DFT results

Q: What does r2SCAN meta-GGA give for the Cu-Ag-Au compound CuAg₆Au₅ (space group Immm, #71)?
A: The mean Bader charge on copper atoms is 0.27 e, the mean Bader charge on silver atoms is 0.18 e and the mean Bader charge on gold atoms is -0.27 e.

Q: What does r²SCAN+rVV10 give for Sr₃MgP (strontium magnesium phosphide) (space group Pm3̄m, #221)?
A: The mean Bader charge on strontium atoms is 1.31 e, the mean Bader charge on magnesium atoms is -1.71 e and the mean Bader charge on phosphorus atoms is -2.21 e.

Q: What does r2SCAN meta-GGA give for beta-GaO(OH) (space group Pmn21)?
A: The mean Bader charge on gallium atoms is 2.01 e, the mean Bader charge on oxygen atoms is -1.32 e and the mean Bader charge on hydrogen atoms is 0.63 e.

Task: estimate the r2SCAN meta-GGA result for Ag₂P₂Si (space group I4̄2d, #122).
Answer: mean Bader charge on silver atoms 0.21 e, mean Bader charge on silicon atoms 2.12 e and mean Bader charge on phosphorus atoms -1.27 e

Q: What does r²SCAN+rVV10 give for Y₇CoCl₁₂ (yttrium cobalt chloride) (space group R3̄, #148)?
A: The mean Bader charge on yttrium atoms is 1.80 e, the mean Bader charge on cobalt atoms is -3.03 e and the mean Bader charge on chlorine atoms is -0.80 e.

Task: estimate the r2SCAN meta-GGA result for Pr2Zn6Ge3 (space group P-62m).
Answer: mean Bader charge on praseodymium atoms 1.46 e, mean Bader charge on zinc atoms 0.03 e and mean Bader charge on germanium atoms -1.03 e

Q: What does r2SCAN meta-GGA give for the Y-Ru-Zn compound Y₄Ru₃Zn (space group P4/mmm, #123)?
A: The mean Bader charge on yttrium atoms is 1.51 e, the mean Bader charge on ruthenium atoms is -1.70 e and the mean Bader charge on zinc atoms is -0.92 e.

Q: What does r2SCAN meta-GGA give for the Cr-Pd-Au compound CrPd₆Au₃ (space group P2₁/m, #11)?
A: The mean Bader charge on chromium atoms is 0.99 e, the mean Bader charge on palladium atoms is -0.07 e and the mean Bader charge on gold atoms is -0.18 e.